Formula; Symmetry; Method; Free-carrier plasma frequency [eV]; rms band velocity at the Fermi level [×10⁵ m/s]; λ × ρ0 [×10⁻¹⁶ Ω m²]; ħω_p,min [eV]; Maximum Drude plasma frequency [eV]; Best-axis ρλ [×10⁻¹⁶ Ω m²]
orthorhombic Mg2Ag7Zn2; Imm2; r2SCAN; 6.82; 10.8; 11.8; 6.04; 7.26; 10.5
orthorhombic La4NiGe3; Pmm2; r2SCAN; 1.86; 2.11; 33.0; 0.53; 2.61; 17.6